Simulation summary

compound, system, theory, remark, result
"H transfer to the surface, SiH₃OC(CF₃)(CHC(CF₃)(O))* → SiH₂OC(CF₃)(CHC(CF₃)(O))* + H*, on Cu(111)", -, rev-vdW-DF2, this method missed its lab check; it probably has a faster way to split, activation barrier relative to the adsorbed reactant 0.14 eV; transition-state energy referenced to the vapor-phase reactant -0.64 eV
the reaction SiH2I* → SiHI* + H* on Mo/Si-terminated tetragonal MoSi2(110), -, harmonic transition-state theory on r2SCAN+rVV10//rev-vdW-DF2, the same calculation in rev-vdW-DF2 missed its lab check on barriers, "log10(k_f/s⁻¹) at 200 °C 10.9; log10(k_f/s⁻¹) at 300 °C 11.2; log10(k_f/s⁻¹) at 400 °C 11.5; log10 of the reverse rate constant in s⁻¹ at 300 °C, per site at unit coverages 12.2"
Si-N bond-breaking reaction in wet etching of silicon nitride by aqueous F⁻ (cluster model Si(NHSiH₃)(NH₂)₂-NH₂), "3 additional explicit H₂O, etchant at 1 mol L⁻¹, associative reaction path", ωB97M-V/C-PCM//B3LYP-D4, this method missed its lab check, free energy of the product complex with respect to the isolated reactants at 25 °C 1.7 kJ/mol
"third transition state in the aqueous cleavage of the In-O bond of In(OH)2(H2O)-OZn(OH)(H2O)2 (a cluster model of an oxide of In, Ga, Zn or Sn, such as IGZO or ITO) by H2O2 (keeping its O-O bond)", "3 further explicit waters, etchant at 1 mol/L, a path on which the metal first binds the new group; at this point: H transfer", ωB97M-V/SMD//B3LYP-D4, -, WBI(In–O_leaving) 0.25; IAO charge on the central In atom 1.56 e; IAO-derived partial atomic charge on the O being displaced -0.86 e